Q: What does transition-state theory on ωB97M-V//r²SCAN+rVV10 give for trichloro(propyl)silane adsorbed on a-HfO₂ (6.7 OH/nm²) (lateral cell area 1.19 nm², under 10 Pa of gas) (remark: not checked against measurements; includes a rearrangement of the surface; one patch of a glass that a learned potential made)?
A: The log10 of the equilibrium fractional coverage by the intact molecule, ignoring reactions (250 °C) is -5.9.